Simulation summary

TASK predicts that O interstitial near the o-HfO2(100)/a-SiO2 interface (within amorphous SiO2, 6.2 Å off interface 2, attached to 2 Si in charge state q = 0, to 2 Si in charge state q = -2) (remark: one site in one model; its depth differs with its charge; the same calculation in HSE06 missed its lab check) has an E_t − E_V (0/-2, o-HfO2) of 1.92 eV.